Crystal & Symmetry & System & Theory & Remark & Result \\
\hline
α-Al2O3 & R-3c & Y on Al's site next to Y on Al's site, charge +2, spin 1, about C1 symmetry, nucleus: O with 4 Al at 1.88 to 2.02 Å, 2.46 Å from the atom with the most spin & hybrid DFT (HSE06) & - & spin-up minus spin-down p occupation in the atom's PAW sphere 0.094 electrons \\
amorphous InGaZnO_x (In/Ga/Zn molar ratio 2/3/1) & - & O atom (bonded to 3 Ga; 2.28 Å from the defect) at an O vacancy holding two H (charge +2; as one H on metal and a hydroxyl; the missing O was bonded to 2 In and 2 Ga; nearest metals Ga at 1.9 Å, Ga at 2.4 Å, In at 2.5 Å, In at 3.0 Å and In at 3.4 Å) & LAK on r2SCAN geometries & such values missed their lab check; a learned potential made the glass & C_Q(¹⁷O) 3.68 MHz \\
an O vacancy near the interface of SiO2 on relaxed Si0.75Ge0.25(001) & - & 3.1 Å into the amorphous SiO2 from interface 1, at a site bonded to 2 Si & hybrid DFT (HSE06) & one site in one model; one charge is only metastable; this method missed its lab check; includes rebonding & ΔQ between the relaxed geometries of charge states +1 and 0 12.7 amu^½ Å \\
cubic Al8SbAs7 & F-43m, No. 216 & Si_Al, ordered alloy, 16e, local environment 3As+1Sb, average bond 2.49 Å & r2SCAN with HSE06 band edges & this method missed its lab check & highest stable charge q 1 e; lowest stable charge state 0.00 e \\
a 6-atom Ir cluster on bare monoclinic WO3(001) & - & lowest form found, unreacted with the surface & r2SCAN+rVV10 & this method missed its lab check; an atom lies within the surface & Eb/n relative to isolated adatoms (positive = attractive) 1.37 eV; single-atom removal energy, referenced to an isolated adatom on the surface 1.76 eV \\
the reaction CO2* → CO* + O* on Rh(211) precovered with 7.5 O per nm² & - & 1.07 nm² cell & rev-vdW-DF2 & this method missed its lab check on clean surfaces' barriers; the barrier may be too high, as the path starts above the reactants' lowest state; the layer rearranges into a higher form than its reference, and a lower one may exist & forward activation barrier from the adsorbed reactant 1.14 eV; reverse activation energy relative to the separately adsorbed products 0.64 eV; Ea,app (from the gas-phase reactant) 0.85 eV \\
an O vacancy in amorphous In-Ga oxide (In:Ga = 2:1) & - & 180-atom sample no. 4 & DD-PBE0 + transition-state theory with r2SCAN prefactors & a learned potential made the glass; not checked against measurements & log10 of the Arrhenius prefactor of the diffusivity in cm²/s for charge +2 between 100 and 400 °C -1.3 \\
amorphous InGaZnO_x (In/Ga/Zn molar ratio 3/2/1) & - & O atom (bonded to 4 In; 3.02 Å from the defect) at an O vacancy holding one H (charge +1; as H on metal; the missing O was bonded to 2 In and 1 Ga; nearest metals Ga at 1.8 Å, In at 2.2 Å, In at 2.3 Å, In at 3.6 Å and Ga at 3.7 Å) & HSE06 on r2SCAN geometries & such values missed their lab check; a learned potential made the glass & C_Q(¹⁷O) 1.42 MHz \\